DFT results

substitutional F at the O site in amorphous Ga2O3, O site originally coordinated by three Ga atoms at 1.83, 1.93 and 1.95 Å; DD-PBE0 (remark: a learned potential made the glass; not checked against measurements; one site in one model); Fermi level, counted upwards from the conduction band minimum, at which the ion takes two electrons and parts into a neutral O vacancy and a distant ion (charge +1): -0.26 eV